DFT results

GGA-PBEsol run on diiron boride [I4/mcm], (101)-oriented surface, film thickness 4.8 Å finished: specific surface energy = 3.1 J/m²